formula & system & functional & remark & result \\
\hline
clean Si(001)-(2×1) & reaction SiH2(g) → SiH2* (addition to dangling bonds; the Si atom bridges the two sites) at neighbouring atoms of two dimers in one row (bare Si and bare Si), 2.36 nm² cell & RPBE//r2SCAN+rVV10 & r2SCAN+rVV10 missed its lab check on barriers; a lower path may exist; a state with two lone dangling bonds may have a lower, spin-polarized form & E$_a$ from the adsorbed state 1.05 eV; backward reaction barrier 0.84 eV \\
OH-terminated α-quartz SiO$_2$(0001) (9.7 geminal silanols/nm²) & etch step (*O)2Si(OH)2 + HF(g) → (*O)2SiF(OH) + H2O(g) (HF replacing OH, with a neighbouring group of the surface as the proton's relay), 1.44 nm² cell & ωB97M-V//r2SCAN+rVV10 with a CCSD(T) cluster correction & r2SCAN+rVV10 missed its lab check on barriers; a lower path may exist & E$_a$ from the adsorbed state 1.45 eV; transition-state energy vs. reactants at infinite separation 1.00 eV; reverse barrier from the adsorbed products 1.45 eV \\